compound & space group & case & method & frequency of the lowest Γ-point optical mode (negative values denote imaginary frequencies) [cm-1] \\
\hline
Hf2MnRu & Fm-3m & on the lattice of Ta2MnRu & PBEsol & 180.9 \\